Relaxed structures from a DFT study of SiH2I2 adsorbed on Si-terminated Mo3Si(110) precovered with 3.7 N(CH3)2 per nm²

They can include metastable forms and reference structures, such as a clean host or a free molecule. Learned potentials proposed many of the starting structures, and made any amorphous part.

A slab (C10H32I2Mo48N5Si25), relaxed in rev-vdW-DF2 with the first 32 atoms held:
122
Lattice="11.9807 0 0 -3.9936 11.2955 0 0 0 25" pbc="T T F"
Si 5.99 0 6
Si 9.984 1.412 6
Si 1.997 2.824 6
Si 5.99 4.236 6
Si -1.997 5.648 6
Si 1.997 7.06 6
Si 5.99 8.472 6
Si -1.997 9.884 6
Mo 0.499 0.706 6.865
Mo 3.494 0.706 6.865
Mo -0.499 3.53 6.865
Mo 8.486 3.53 6.865
Mo 4.493 6.354 6.865
Mo 7.488 6.354 6.865
Mo 0.499 9.178 6.865
Mo 3.494 9.178 6.865
Mo 7.987 0.706 7.729
Mo 5.99 2.118 7.729
Mo 3.994 3.53 7.729
Mo 1.997 4.942 7.729
Mo 0 6.354 7.729
Mo -1.997 7.766 7.729
Mo 7.987 9.178 7.729
Mo 5.99 10.589 7.729
Mo 1.498 2.118 8.594
Mo 10.483 2.118 8.594
Mo 6.489 4.942 8.594
Mo 9.485 4.942 8.594
Mo 2.496 7.766 8.594
Mo 5.491 7.766 8.594
Mo -1.498 10.589 8.594
Mo 1.498 10.589 8.594
Si 11.979 0 9.43
Si 7.986 2.83 9.421
Si 0.01 4.23 9.438
Si 4.006 5.658 9.427
Si 7.979 7.074 9.427
Si 0.009 8.473 9.433
Si 3.993 1.398 9.453
Si 3.973 9.893 9.456
Mo 9.437 0.621 10.348
Mo 5.413 3.472 10.315
Mo 2.588 3.58 10.288
Mo 1.493 6.269 10.334
Mo -1.438 6.42 10.302
Mo -2.556 9.133 10.331
Mo 6.509 9.274 10.309
Mo 6.513 0.81 10.351
Mo -0.015 2.099 11.111
Mo 9.989 3.533 11.133
Mo 8.024 4.975 11.123
Mo 5.98 6.373 11.138
Mo 1.992 0.672 11.174
Mo 3.958 7.765 11.184
Mo 1.978 9.157 11.156
Mo -0.025 10.566 11.165
Mo 7.632 2.302 11.991
Mo 0.452 4.857 12.017
Mo 8.421 7.711 12.014
Mo -0.439 7.816 12.012
Mo 4.356 10.495 12.093
Mo 7.577 10.682 12.114
Mo 3.594 5.027 12.172
Mo 4.42 2.059 12.283
Si 1.989 2.885 12.603
Si 6.04 4.205 12.639
Si 5.936 0.044 12.714
Si 6.026 8.547 12.665
Si 9.968 1.343 12.773
Si -1.95 5.778 12.796
Si 1.938 6.958 12.904
Si -2.029 9.814 12.853
H 3.435 5.065 13.995
N 10.898 0.365 14.098
H 4.628 1.911 14.086
H 0.507 1.749 14.193
N 2.987 11.136 14.184
Si 4.03 3.549 14.285
H 7.407 1.932 14.387
H 0.058 4.66 14.477
N 10.042 5.359 14.501
H 2.413 9.142 14.534
N -1.657 9.68 14.579
H 5.283 10.407 14.643
H -0.132 11.124 14.609
H -1.18 3.394 14.748
N 2.013 7.074 14.664
C -0.002 1.026 14.835
H 8.029 5.868 14.816
H 4.122 7.068 14.836
H -0.081 7.209 14.884
H 8.826 8.228 14.873
C 7.205 1.037 15.002
C -0.921 4.452 14.965
H 8.425 4.164 15.14
C 2.737 10.021 15.096
C 6.191 10.829 15.082
H 0.732 0.279 15.169
C 8.805 5.201 15.221
C -0.775 10.57 15.307
H 6.838 9.995 15.399
C 3.221 6.965 15.46
C 0.833 7.21 15.495
C -2.443 8.833 15.457
H 6.309 1.255 15.61
H 8.058 0.894 15.681
H -0.399 1.553 15.72
H 3.657 9.78 15.653
H 1.965 10.291 15.838
H 2.658 0.016 15.908
H 9.932 0.134 15.974
H 3.264 5.997 15.99
H -1.797 8.141 16.028
H -0.141 9.998 16.006
I 2.275 3.12 16.118
I 5.726 4.243 16.08
H -0.765 4.558 16.054
H 0.867 8.15 16.08
H 0.77 6.377 16.22
H 3.246 7.748 16.24
H -3.017 9.437 16.189
H 8.941 5.429 16.296

A slab (C10H32I2Mo48N5Si25), relaxed in rev-vdW-DF2 with the first 32 atoms held:
122
Lattice="11.9807 0 0 -3.9936 11.2955 0 0 0 25" pbc="T T F"
Si 5.99 0 6
Si 9.984 1.412 6
Si 1.997 2.824 6
Si 5.99 4.236 6
Si -1.997 5.648 6
Si 1.997 7.06 6
Si 5.99 8.472 6
Si -1.997 9.884 6
Mo 0.499 0.706 6.865
Mo 3.494 0.706 6.865
Mo -0.499 3.53 6.865
Mo 8.486 3.53 6.865
Mo 4.493 6.354 6.865
Mo 7.488 6.354 6.865
Mo 0.499 9.178 6.865
Mo 3.494 9.178 6.865
Mo 7.987 0.706 7.729
Mo 5.99 2.118 7.729
Mo 3.994 3.53 7.729
Mo 1.997 4.942 7.729
Mo 0 6.354 7.729
Mo -1.997 7.766 7.729
Mo 7.987 9.178 7.729
Mo 5.99 10.589 7.729
Mo 1.498 2.118 8.594
Mo 10.483 2.118 8.594
Mo 6.489 4.942 8.594
Mo 9.485 4.942 8.594
Mo 2.496 7.766 8.594
Mo 5.491 7.766 8.594
Mo -1.498 10.589 8.594
Mo 1.498 10.589 8.594
Si 3.986 1.407 9.444
Si 7.978 2.849 9.435
Si 0.001 4.215 9.43
Si 4.011 5.656 9.438
Si 7.985 7.057 9.434
Si 0.009 8.462 9.435
Si 3.982 9.893 9.447
Si 7.985 11.293 9.437
Mo 9.431 0.642 10.318
Mo 6.507 0.802 10.328
Mo 5.402 3.48 10.322
Mo 2.588 3.588 10.319
Mo 1.481 6.232 10.296
Mo -1.438 6.412 10.327
Mo -2.531 9.121 10.316
Mo 6.514 9.237 10.327
Mo -0.022 2.114 11.12
Mo 9.991 3.538 11.147
Mo 1.986 9.16 11.11
Mo 1.999 0.686 11.158
Mo 8.028 4.978 11.165
Mo 5.992 6.388 11.169
Mo 3.997 7.767 11.156
Mo -0.011 10.58 11.159
Mo 7.588 2.244 11.988
Mo 8.434 7.73 11.997
Mo -0.437 7.822 12.028
Mo 7.534 10.635 12.016
Mo 0.438 4.853 12.055
Mo 4.426 10.51 12.057
Mo 3.59 5.028 12.245
Mo 4.403 2.027 12.271
Si 1.962 2.869 12.637
Si 6.021 4.161 12.642
Si 5.985 0.025 12.716
Si 1.94 6.97 12.652
Si 9.92 1.35 12.811
Si -2.019 9.835 12.825
Si -1.95 5.739 12.856
Si 6.014 8.549 12.885
H 4.545 1.885 14.075
H 3.513 5.115 14.082
N 2.876 10.742 14.178
Si 3.993 3.513 14.304
H 1.533 9.095 14.422
H 7.623 10.978 14.361
N 10.394 1.393 14.498
H 5.733 6.194 14.493
H -0.084 11.184 14.53
H 0.542 1.204 14.597
N 9.953 5.701 14.614
N 5.791 8.281 14.613
N -1.693 9.835 14.559
H 7.422 1.423 14.672
H 7.897 5.283 14.686
H 3.248 8.701 14.693
C 2.479 9.475 14.835
C 11.589 0.68 14.869
H 0.031 6.09 14.883
H 8.717 8.484 14.937
H 9.068 2.913 15.04
H 5.723 10.329 15.103
C 7.193 0.473 15.177
C 5.537 6.995 15.214
C -0.78 10.729 15.246
C 9.982 2.434 15.416
C 8.722 5.551 15.359
H 10.755 3.213 15.529
C -0.881 5.931 15.476
C -2.568 9.14 15.483
H 4.485 6.897 15.559
C 5.754 9.35 15.594
H 8.065 0.182 15.779
H 2.674 0.252 15.762
H 6.333 0.645 15.848
H 8.453 6.486 15.886
H 2.337 9.645 15.914
H 11.602 0.479 15.956
I 2.001 3.309 15.961
H -0.2 10.177 16.008
H 8.812 4.763 16.129
H -0.706 5.066 16.143
H -1.036 6.812 16.125
H 6.183 6.839 16.097
H -3.161 9.852 16.087
I 5.677 3.69 16.226
H -1.981 8.53 16.191
H 4.857 9.253 16.233
H 6.631 9.305 16.268
H 9.768 2.01 16.417

A slab (C10H32I2Mo48N5Si25), relaxed in rev-vdW-DF2 with the first 32 atoms held:
122
Lattice="11.9807 0 0 -3.9936 11.2955 0 0 0 25" pbc="T T F"
Si 5.99 0 6
Si 9.984 1.412 6
Si 1.997 2.824 6
Si 5.99 4.236 6
Si -1.997 5.648 6
Si 1.997 7.06 6
Si 5.99 8.472 6
Si -1.997 9.884 6
Mo 0.499 0.706 6.865
Mo 3.494 0.706 6.865
Mo -0.499 3.53 6.865
Mo 8.486 3.53 6.865
Mo 4.493 6.354 6.865
Mo 7.488 6.354 6.865
Mo 0.499 9.178 6.865
Mo 3.494 9.178 6.865
Mo 7.987 0.706 7.729
Mo 5.99 2.118 7.729
Mo 3.994 3.53 7.729
Mo 1.997 4.942 7.729
Mo 0 6.354 7.729
Mo -1.997 7.766 7.729
Mo 7.987 9.178 7.729
Mo 5.99 10.589 7.729
Mo 1.498 2.118 8.594
Mo 10.483 2.118 8.594
Mo 6.489 4.942 8.594
Mo 9.485 4.942 8.594
Mo 2.496 7.766 8.594
Mo 5.491 7.766 8.594
Mo -1.498 10.589 8.594
Mo 1.498 10.589 8.594
Si 0.006 0.005 9.435
Si 3.984 1.398 9.442
Si 7.977 2.813 9.443
Si 4.006 5.654 9.429
Si 7.99 7.063 9.434
Si 0.009 8.486 9.436
Si 3.991 9.887 9.446
Si 0.007 4.229 9.455
Mo 9.448 0.635 10.341
Mo 5.408 3.46 10.307
Mo 2.572 3.596 10.299
Mo 1.497 6.277 10.334
Mo -1.436 6.431 10.309
Mo -2.561 9.115 10.334
Mo 6.561 9.246 10.3
Mo 6.496 0.783 10.351
Mo 2.004 0.705 11.13
Mo 7.996 4.922 11.106
Mo 5.983 6.348 11.145
Mo 3.992 7.776 11.145
Mo 2.006 9.189 11.14
Mo -0.031 2.098 11.159
Mo 9.978 3.509 11.153
Mo 0.003 10.592 11.185
Mo -0.393 7.862 11.991
Mo 7.528 2.15 12.061
Mo 0.465 4.934 12.059
Mo 8.415 7.599 12.072
Mo 4.461 10.54 12.051
Mo 7.561 10.712 12.11
Mo 4.385 2.05 12.222
Mo 3.585 5.033 12.198
Si 1.959 2.922 12.619
Si 6.008 4.159 12.626
Si 6.055 8.54 12.647
Si -1.945 5.655 12.693
Si -2.048 9.792 12.741
Si 5.996 0.003 12.874
Si 9.957 1.367 12.876
Si 2.025 7.069 12.868
H 3.435 5.168 14.022
H 4.461 2.021 14.094
N 9.303 6.504 14.137
N -3.213 10.395 14.078
H 1.861 0.908 14.163
H 7.587 5.298 14.223
Si 3.948 3.591 14.291
H 3.695 8.984 14.328
H 0.438 9.367 14.394
H 10.587 3.72 14.47
N 9.857 1.751 14.601
N 2.242 7.479 14.57
H -0.899 7.595 14.574
N 1.763 10.982 14.595
H 7.997 8.509 14.659
C 1.165 0.331 14.779
C 8.222 5.878 14.897
H 0.281 0.953 14.979
H 6.885 1.376 15.149
C -1.701 7.048 15.096
C 3.373 8.238 15.067
C 8.153 9.506 15.078
C 0.684 10.163 15.105
H 5.079 11.155 15.116
C 10.315 2.974 15.23
H 0.932 5.957 15.194
H 4.237 7.575 15.296
H -0.227 10.772 15.294
H 7.599 6.642 15.391
H 7.173 9.906 15.376
C 6.176 0.657 15.583
C 9.504 0.752 15.595
C 1.63 6.69 15.619
H 1.66 0.091 15.735
H 8.619 5.206 15.677
H -1.243 6.224 15.67
H -2.189 7.728 15.806
H -0.772 2.795 15.858
H 9.525 3.385 15.885
H 5.312 1.23 15.974
H 3.1 8.771 15.996
H -3.191 9.45 15.978
I 2.162 3.146 16.103
I 5.637 4.255 16.113
H 0.975 9.698 16.065
H 10.39 0.448 16.187
H 2.393 6.133 16.193
H 8.768 1.162 16.307
H 1.081 7.336 16.336
H 6.652 0.155 16.447

A slab (C10H32I2Mo48N5Si25), relaxed in rev-vdW-DF2 with the first 32 atoms held:
122
Lattice="11.9807 0 0 -3.9936 11.2955 0 0 0 25" pbc="T T F"
Si 5.99 0 6
Si 9.984 1.412 6
Si 1.997 2.824 6
Si 5.99 4.236 6
Si -1.997 5.648 6
Si 1.997 7.06 6
Si 5.99 8.472 6
Si -1.997 9.884 6
Mo 0.499 0.706 6.865
Mo 3.494 0.706 6.865
Mo -0.499 3.53 6.865
Mo 8.486 3.53 6.865
Mo 4.493 6.354 6.865
Mo 7.488 6.354 6.865
Mo 0.499 9.178 6.865
Mo 3.494 9.178 6.865
Mo 7.987 0.706 7.729
Mo 5.99 2.118 7.729
Mo 3.994 3.53 7.729
Mo 1.997 4.942 7.729
Mo 0 6.354 7.729
Mo -1.997 7.766 7.729
Mo 7.987 9.178 7.729
Mo 5.99 10.59 7.729
Mo 1.498 2.118 8.594
Mo 10.483 2.118 8.594
Mo 6.49 4.942 8.594
Mo 9.485 4.942 8.594
Mo 2.496 7.766 8.594
Mo 5.491 7.766 8.594
Mo -1.498 10.59 8.594
Mo 1.498 10.59 8.594
Si 7.993 2.831 9.422
Si -0.003 4.236 9.442
Si 3.987 5.661 9.438
Si 7.991 7.06 9.428
Si 3.981 9.87 9.438
Si 3.98 1.409 9.457
Si 0.004 8.482 9.452
Si -3.981 11.287 9.454
Mo 9.428 0.62 10.282
Mo 6.546 0.765 10.316
Mo 5.445 3.464 10.317
Mo 2.529 3.608 10.336
Mo 1.413 6.285 10.321
Mo -1.407 6.428 10.318
Mo -2.533 9.102 10.344
Mo 6.514 9.248 10.34
Mo -0.003 2.106 11.121
Mo 9.992 3.535 11.136
Mo 7.981 4.958 11.123
Mo 5.989 6.358 11.14
Mo 1.987 9.179 11.137
Mo 1.995 0.704 11.212
Mo 4.003 7.775 11.168
Mo 0.005 10.598 11.166
Mo 7.56 2.238 11.98
Mo 3.592 5.029 12.017
Mo 8.382 7.651 12.004
Mo 4.463 2.083 12.061
Mo 4.418 10.493 12.103
Mo 7.495 10.619 12.089
Mo 0.414 4.801 12.158
Mo -0.416 7.896 12.173
Si 9.921 1.324 12.629
Si 6.026 0.091 12.74
Si -1.933 5.724 12.658
Si 1.936 6.968 12.675
Si 2.052 2.859 12.76
Si 6.006 4.204 12.817
Si -2.092 9.834 12.762
Si 5.985 8.515 12.875
N 3.194 10.88 14.109
H -0.491 2.36 14.242
N 1.153 3.693 14.157
N -1.247 8.974 14.166
H 2.567 8.866 14.28
H 0.367 10.325 14.332
H 8.29 5.082 14.416
H 4.929 6.328 14.441
H 7.645 1.62 14.547
N 6.465 4.048 14.531
H 2.828 4.914 14.63
H 9.03 7.759 14.577
N 6.01 8.117 14.61
C 0.113 2.977 14.916
C 2.994 9.663 14.902
C 7.619 0.638 15.044
H 4.764 2.888 14.975
C -0.284 9.727 14.98
C 1.964 4.442 15.125
C -2.077 8.188 15.095
H 7.18 9.798 15.09
C 7.661 4.576 15.16
C 5.246 7.047 15.21
H 3.963 9.331 15.293
H 8.632 0.418 15.423
H -0.547 3.704 15.418
C 5.554 3.457 15.493
H -1.487 7.356 15.516
H 8.256 3.762 15.623
H 1.345 5.239 15.57
H 0.325 9.024 15.568
C 6.58 9.021 15.591
H 0.572 2.323 15.682
H 4.333 7.422 15.72
H -0.809 10.407 15.68
H 2.328 9.865 15.758
H 6.919 0.689 15.898
H 2.329 3.773 15.927
H -2.435 8.828 15.92
H 7.42 5.3 15.963
H 5.843 6.519 15.973
H 5.067 4.231 16.123
H 6.091 2.771 16.173
H 5.801 9.526 16.198
H 1.915 7.451 16.268
H 7.231 8.471 16.297
Si 2.1 7.006 17.672
H 3.054 5.872 17.782
I -0.089 6.266 18.512
I 2.987 8.889 18.971

A slab (C10H32I2Mo48N5Si25), relaxed in rev-vdW-DF2 with the first 32 atoms held:
122
Lattice="11.9807 0 0 -3.9936 11.2955 0 0 0 25" pbc="T T F"
Si 5.99 0 6
Si 9.984 1.412 6
Si 1.997 2.824 6
Si 5.99 4.236 6
Si -1.997 5.648 6
Si 1.997 7.06 6
Si 5.99 8.472 6
Si -1.997 9.884 6
Mo 0.499 0.706 6.865
Mo 3.494 0.706 6.865
Mo -0.499 3.53 6.865
Mo 8.486 3.53 6.865
Mo 4.493 6.354 6.865
Mo 7.488 6.354 6.865
Mo 0.499 9.178 6.865
Mo 3.494 9.178 6.865
Mo 7.987 0.706 7.729
Mo 5.99 2.118 7.729
Mo 3.994 3.53 7.729
Mo 1.997 4.942 7.729
Mo 0 6.354 7.729
Mo -1.997 7.766 7.729
Mo 7.987 9.178 7.729
Mo 5.99 10.589 7.729
Mo 1.498 2.118 8.594
Mo 10.483 2.118 8.594
Mo 6.489 4.942 8.594
Mo 9.485 4.942 8.594
Mo 2.496 7.766 8.594
Mo 5.491 7.766 8.594
Mo -1.498 10.589 8.594
Mo 1.498 10.589 8.594
Si 7.98 2.831 9.444
Si 0.004 4.227 9.442
Si 3.998 5.651 9.429
Si 7.998 7.062 9.443
Si 0.015 8.472 9.43
Si 3.977 9.885 9.422
Si 3.973 1.414 9.451
Si 7.985 11.294 9.453
Mo 9.438 0.617 10.315
Mo 6.497 0.799 10.334
Mo 5.404 3.471 10.309
Mo 2.553 3.601 10.327
Mo 1.482 6.234 10.306
Mo -1.424 6.418 10.321
Mo -2.538 9.142 10.332
Mo 6.535 9.233 10.329
Mo -0.011 2.115 11.123
Mo 9.982 3.524 11.135
Mo 5.99 6.369 11.127
Mo 3.997 7.771 11.135
Mo 1.982 9.191 11.126
Mo 1.993 0.685 11.184
Mo 8.015 4.961 11.158
Mo -0.002 10.608 11.158
Mo 7.544 2.173 12.033
Mo -0.427 7.888 11.994
Mo 4.381 10.461 11.982
Mo 0.382 4.815 12.14
Mo 8.471 7.758 12.052
Mo 7.532 10.63 12.112
Mo 4.427 2.062 12.244
Mo 3.601 5.067 12.238
Si 6.039 4.196 12.628
Si 1.934 6.986 12.635
Si 9.932 1.363 12.702
Si 1.987 2.917 12.655
Si -1.98 5.764 12.741
Si 5.993 0.009 12.847
Si 5.983 8.457 12.821
Si -2.041 9.853 12.897
H 3.528 5.257 14.048
N 10.716 0.455 14.095
H 4.579 2.057 14.1
N -0.946 5.199 14.152
H 0.475 1.646 14.314
H 10.163 3.275 14.291
Si 4.063 3.643 14.275
H 2.549 0.892 14.434
H 1.432 8.894 14.441
N 5.867 7.942 14.497
H 4.92 10.679 14.502
N 2.26 10.828 14.543
H -0.238 7.153 14.593
H 7.882 7.354 14.643
H 3.79 8.079 14.58
N -1.649 10.108 14.6
C -0.176 1.001 14.914
C -1.422 4.057 14.95
H 7.188 1.356 15.031
C 5.798 11.089 15.027
C 2.847 0.076 15.103
C -0.418 6.194 15.101
H 3.944 0.11 15.172
H -2.273 8.208 15.218
C 1.735 9.637 15.19
H 0.408 0.166 15.319
C 7.054 7.706 15.287
C 4.642 7.935 15.257
C 6.625 0.544 15.516
H -0.589 3.66 15.545
H 0.538 5.839 15.52
H 6.314 10.268 15.543
H 9.75 4.378 15.633
C -1.878 9.134 15.646
H 9.441 0.522 15.779
H 11.402 1.584 15.759
I 6.111 4.183 15.814
H 4.51 6.973 15.787
H 7.403 8.612 15.82
H 0.861 9.868 15.824
H -1.135 6.351 15.926
H 2.494 9.193 15.854
H 5.739 0.997 16.005
H 6.866 6.922 16.038
H 4.619 8.74 16.023
H 2.437 0.281 16.106
H -0.949 8.89 16.195
H 7.249 0.101 16.312
I 2.439 3.462 16.255
H -2.601 9.519 16.393

A slab (C10H32I2Mo48N5Si25), relaxed in rev-vdW-DF2 with the first 32 atoms held:
122
Lattice="11.9807 0 0 -3.9936 11.2955 0 0 0 25" pbc="T T F"
Si 5.99 0 6
Si 9.984 1.412 6
Si 1.997 2.824 6
Si 5.99 4.236 6
Si -1.997 5.648 6
Si 1.997 7.06 6
Si 5.99 8.472 6
Si -1.997 9.884 6
Mo 0.499 0.706 6.865
Mo 3.494 0.706 6.865
Mo -0.499 3.53 6.865
Mo 8.486 3.53 6.865
Mo 4.493 6.354 6.865
Mo 7.488 6.354 6.865
Mo 0.499 9.178 6.865
Mo 3.494 9.178 6.865
Mo 7.987 0.706 7.729
Mo 5.99 2.118 7.729
Mo 3.994 3.53 7.729
Mo 1.997 4.942 7.729
Mo 0 6.354 7.729
Mo -1.997 7.766 7.729
Mo 7.987 9.178 7.729
Mo 5.99 10.589 7.729
Mo 1.498 2.118 8.594
Mo 10.483 2.118 8.594
Mo 6.489 4.942 8.594
Mo 9.485 4.942 8.594
Mo 2.496 7.766 8.594
Mo 5.491 7.766 8.594
Mo -1.498 10.589 8.594
Mo 1.498 10.589 8.594
Si 0.011 0.005 9.441
Si 3.986 1.4 9.438
Si 7.988 2.824 9.425
Si -0.005 4.235 9.43
Si 3.995 5.657 9.434
Si 7.975 7.062 9.426
Si 3.988 9.892 9.449
Si -0.006 8.463 9.471
Mo 9.456 0.627 10.342
Mo 6.549 0.78 10.338
Mo 5.409 3.459 10.312
Mo 2.566 3.615 10.293
Mo 1.445 6.295 10.343
Mo -1.46 6.419 10.342
Mo -2.539 9.116 10.335
Mo 6.528 9.281 10.296
Mo 0.001 2.123 11.117
Mo 9.971 3.52 11.146
Mo 7.977 4.93 11.123
Mo 5.969 6.35 11.137
Mo 3.977 7.772 11.133
Mo 2.008 0.717 11.163
Mo 1.978 9.162 11.163
Mo 0.003 10.593 11.155
Mo 7.586 2.25 12.022
Mo 0.385 4.851 12.009
Mo 8.392 7.65 11.989
Mo 4.456 2.059 12.115
Mo 3.564 5.075 12.134
Mo 4.399 10.506 12.095
Mo 7.61 10.721 12.136
Mo -0.463 7.802 12.181
Si 2.064 2.934 12.635
Si 6.053 8.568 12.637
Si 5.992 0.038 12.729
Si 5.936 4.167 12.685
Si -2.046 9.865 12.743
Si 9.979 1.339 12.787
Si 1.946 7.017 12.784
Si 9.96 5.676 12.852
N 11.002 0.457 14.139
N 2.864 6.083 14.144
H 0.557 1.919 14.209
N -1.299 9.044 14.201
N 3.035 10.961 14.212
H 4.607 7.285 14.27
H 2.531 8.923 14.41
H 0.39 10.289 14.361
N 9.586 5.182 14.518
H 7.456 1.728 14.567
H 1.088 5.02 14.603
H 7.71 6.147 14.583
H 8.901 7.956 14.566
H -0.68 3.98 14.675
H 5.479 10.405 14.701
C 0.085 1.172 14.857
C 4.003 6.626 14.905
H 7.662 4.422 15.006
C -0.312 9.755 15.012
C 2.897 9.752 15.029
C 7.225 0.805 15.123
H 9.788 3.154 15.108
C 2.012 5.356 15.095
C 8.272 5.35 15.095
C -2.218 8.361 15.12
C 6.356 10.893 15.137
H 0.862 0.459 15.186
C 10.328 4.127 15.166
H 4.638 5.794 15.253
H 2.539 4.464 15.479
H 3.873 9.473 15.457
H 7.059 10.107 15.464
H -1.708 7.522 15.62
H 0.235 9.035 15.64
H 6.303 0.988 15.709
H 3.716 2.095 15.675
H -0.806 10.492 15.679
H 8.046 0.607 15.827
H -0.324 1.677 15.751
H 3.651 7.187 15.79
H 1.738 6.007 15.948
H -2.601 9.07 15.88
H 2.2 9.914 15.87
H 10.056 0.189 16.024
H -1.48 4.355 16.238
H 8.345 5.601 16.172
Si 3.924 2.091 17.153
H 4.427 0.781 17.65
I 5.59 3.808 17.702
I 1.769 2.534 18.251

A slab (C10H32I2Mo48N5Si25), relaxed in rev-vdW-DF2 with the first 32 atoms held:
122
Lattice="11.9807 0 0 -3.9936 11.2955 0 0 0 25" pbc="T T F"
Si 5.99 0 6
Si 9.984 1.412 6
Si 1.997 2.824 6
Si 5.99 4.236 6
Si -1.997 5.648 6
Si 1.997 7.06 6
Si 5.99 8.472 6
Si -1.997 9.884 6
Mo 0.499 0.706 6.865
Mo 3.494 0.706 6.865
Mo -0.499 3.53 6.865
Mo 8.486 3.53 6.865
Mo 4.493 6.354 6.865
Mo 7.488 6.354 6.865
Mo 0.499 9.178 6.865
Mo 3.494 9.178 6.865
Mo 7.987 0.706 7.729
Mo 5.99 2.118 7.729
Mo 3.994 3.53 7.729
Mo 1.997 4.942 7.729
Mo 0 6.354 7.729
Mo -1.997 7.766 7.729
Mo 7.987 9.178 7.729
Mo 5.99 10.589 7.729
Mo 1.498 2.118 8.594
Mo 10.483 2.118 8.594
Mo 6.489 4.942 8.594
Mo 9.485 4.942 8.594
Mo 2.496 7.766 8.594
Mo 5.491 7.766 8.594
Mo -1.498 10.589 8.594
Mo 1.498 10.589 8.594
Si 3.993 1.403 9.435
Si 7.987 2.826 9.441
Si -0.011 4.224 9.431
Si 7.984 7.062 9.423
Si 0.007 8.486 9.448
Si 3.983 9.875 9.445
Si 11.978 0.001 9.456
Si 3.988 5.652 9.456
Mo 9.417 0.642 10.308
Mo 6.562 0.768 10.337
Mo 5.444 3.452 10.319
Mo 2.531 3.592 10.335
Mo 1.423 6.276 10.311
Mo -1.418 6.445 10.303
Mo -2.541 9.102 10.327
Mo 6.506 9.247 10.342
Mo 1.993 0.71 11.149
Mo 9.994 3.549 11.146
Mo 7.994 4.968 11.106
Mo 5.98 6.358 11.148
Mo 1.988 9.171 11.137
Mo 0.008 2.122 11.153
Mo 3.991 7.758 11.174
Mo 0.009 10.6 11.15
Mo 4.43 2.02 12.014
Mo 8.386 7.675 12
Mo 7.579 2.282 12.081
Mo 0.449 4.862 12.096
Mo 3.52 4.947 12.083
Mo 4.429 10.458 12.113
Mo 7.489 10.621 12.082
Mo -0.419 7.902 12.16
Si -1.931 5.759 12.641
Si 9.932 1.347 12.663
Si 5.966 4.229 12.72
Si 1.93 6.953 12.68
Si -2.072 9.878 12.718
Si 6.067 0.08 12.756
Si 2.01 2.826 12.851
Si 5.989 8.487 12.886
N 3.216 10.726 14.112
N 6.777 3.498 14.193
H 8.484 4.737 14.208
H 2.24 8.844 14.228
N -1.276 9.142 14.189
H 0.706 0.668 14.27
H 0.331 10.51 14.306
H 5.031 6.202 14.4
N 1.87 2.397 14.565
H 9.053 7.871 14.627
N 5.999 8.056 14.614
H 7.953 1.337 14.669
H 5.103 2.294 14.706
C 2.902 9.478 14.828
C 7.869 4.164 14.911
H -0.057 4.162 14.986
H 3.83 8.927 15.027
C -0.33 9.947 14.974
C 7.805 0.342 15.103
C 1.002 1.356 15.077
C -2.16 8.466 15.149
C 5.851 2.941 15.192
H 3.051 4.012 15.208
C 5.373 6.885 15.192
H 6.977 9.837 15.162
H 8.504 3.41 15.409
H 4.795 11.255 15.419
H 0.077 1.772 15.522
C 2.513 3.146 15.622
C 6.487 8.968 15.63
H 0.264 9.287 15.621
H -0.871 10.668 15.617
H 5.325 3.756 15.72
H 7.484 4.849 15.688
H -1.848 5.661 15.795
H 4.492 7.147 15.815
H -1.567 7.798 15.79
H -2.66 9.211 15.793
H 2.405 9.704 15.788
H 1.515 0.776 15.869
H 6.4 2.354 15.941
H 6.081 6.346 15.851
H 7.156 0.41 15.995
Si -0.618 4.913 16.148
H 3.227 2.512 16.185
H 7.216 8.465 16.294
H 5.665 9.337 16.276
H 1.777 3.516 16.36
I 1.057 6.543 16.944
I 10.732 3.358 17.968
